1. BeAl2S4 (beryllium aluminum sulfide) (I-4), temperature: 300: r2SCAN κ_ph ∥ c (300 K, BTE, r2SCAN) 27.22 W m⁻¹ K⁻¹
2. zinc-blende CdSe, temperature: 300: r²SCAN+rVV10 κ_ph ∥ c (300 K, BTE, r2SCAN) 7.12 W m⁻¹ K⁻¹; vs experimental value: CdSe (hexagonal, point group 6mm, P63mc): thermal conductivity = 6.9 W/(m K) (single crystal, along c, 293 K)
3. Ga2HfO5 (gallium hafnium oxide) (C2/m), temperature: 300: r2SCAN κ_ph ∥ c (300 K, BTE, r2SCAN) 6.15 W m⁻¹ K⁻¹
4. Sc4Zr3O12 (scandium zirconium oxide) (R3), temperature: 300: r2SCAN κ_ph ∥ c (300 K, BTE, r2SCAN) 4.26 W m⁻¹ K⁻¹
5. FNd3O4 (R-3m), temperature: 300: r2SCAN κ_ph ∥ c (300 K, BTE, r2SCAN) 2.66 W m⁻¹ K⁻¹
6. Ga2Te3 (gallium telluride) (Cc), temperature: 300: r²SCAN+rVV10 κ_ph ∥ c (300 K, BTE, r2SCAN) 3.88 W m⁻¹ K⁻¹; vs experimental value: Ga2Te3 (F-43m): thermal conductivity = 0.5 W/(m K) (lowest value, nearly temperature independent)
7. Cs3CuSiTe4 (P2_12_12_1), temperature: 300: r2SCAN κ_ph ∥ c (300 K, BTE, r2SCAN) 0.26 W m⁻¹ K⁻¹
8. ZnAl2SnP4 (zinc aluminum tin phosphide) (I-4), temperature: 300: r²SCAN+rVV10 κ_ph ∥ c (300 K, BTE, r2SCAN) 30.90 W m⁻¹ K⁻¹
9. ZnPt2O3 (zinc platinum oxide) (I-4m2), temperature: 300: r2SCAN κ_ph ∥ c (300 K, BTE, r2SCAN) 16.36 W m⁻¹ K⁻¹
10. AgCu2PSe4 (Pmn21), temperature: 300: r2SCAN κ_ph ∥ c (300 K, BTE, r2SCAN) 0.88 W m⁻¹ K⁻¹
11. GeMg6O8 (Fm-3m), temperature: 300: r2SCAN κ_ph ∥ c (300 K, BTE, r2SCAN) 14.93 W m⁻¹ K⁻¹, lattice thermal conductivity enhancement on isotopic purification at 300 K (r2SCAN) 2.9 %
12. AlO4Sb (Cmmm), temperature: 300: r2SCAN κ_ph ∥ c (300 K, BTE, r2SCAN) 58.37 W m⁻¹ K⁻¹